First-principles data

Boltzmann equation in r2SCAN gives Na4Ge2Te5 (P-1, #2) an off-diagonal fraction κOD/κL at room temperature (BTE, r2SCAN) of 21.00 %, a ratio of maximum to minimum directional lattice thermal conductivity at room temperature from the Boltzmann transport equation with the r2SCAN functional of 1.33, a lattice thermal conductivity along the least conductive direction at room temperature (BTE, r2SCAN) of 0.45 W/mK, an average relative linewidth ⟨Γ/ω⟩ at room temperature from the r2SCAN phonon Boltzmann equation of 5.89 % and a Tr(κL)/3 (r2SCAN, T = 300 K) of 0.541 W/mK. hybrid DFT (HSE06) gives OsSbTe (P21/c, #14) a calculated Eg of 1.46 eV.